Task: estimate the r2SCAN meta-GGA result for an In atom (bonded to 5 O; 3.81 Å from the defect) at an O vacancy holding two H (charge 0; as two H on metals; the missing O was bonded to 2 In and 2 Zn; nearest metals Zn at 2.0 Å, In at 2.1 Å, In at 2.2 Å, Zn at 2.5 Å and Zn at 3.4 Å) in amorphous In-Ga-Zn oxide (In:Ga:Zn = 2:1:1) (remark: such values missed their lab check, which had only other elements; a learned potential made the glass; the sign means little, as η is near 1).
Answer: quadrupole coupling constant C_Q of ¹¹⁵In 184 MHz and EFG asymmetry parameter η 0.90

Q: What does rev-vdW-DF2 give for S in place of one Si atom 4.2 Å below the Si-terminated TaSi2(10-12) surface (remark: this method missed its lab check on pure metals)?
A: The formation energy of substitutional S on the Si site relative to H₂S(g) − H₂(g) and Si(s) is 0.50 eV.

Q: What does PBE0-D3(BJ) give for gaseous HfCl3(NEtMe)?
A: The smallest Hf-Cl interatomic distance, central atom to ligand is 2.323 Å, the upper end of the range of central Hf to ligand Cl distances is 2.336 Å, the coordination bond length Hf-N, central atom to ligand is 1.966 Å, the central Hf atomic charge from intrinsic atomic orbitals is 1.26 e and the QTAIM charge on the central Hf is 2.42 e.

Q: What does r²SCAN+rVV10 give for Sr-doped polar orthorhombic Hf₀.₂₅Zr₀.₇₅O₂ (Pca2₁) with Sr on 3.12% of cation sites and charge-compensating vacancies on 1.56% of O sites (stress-free, one quasi-random Zr24Hf7SrO63 cell, single domain, axis 1 the long one and 3 along the polarization as counted from fluorite) (remark: not checked against measurements)?
A: The piezoelectric tensor element e33 is -1.56 C/m2, the piezoelectric tensor element e31 is -1.48 C/m2, the piezoelectric tensor element e32 is -1.86 C/m2, the piezoelectric tensor element e15 is -0.24 C/m2 and the piezoelectric tensor element e24 is 0.63 C/m2.